{"compound": "P adatom on Ru(10-10)", "method": "r²SCAN+rVV10", "remark": "this method missed its lab check on barriers; the program warned about an electronic state; the slab's magnetism may be an artefact", "hopping diffusion barrier in the second easiest direction [eV]": 1.246}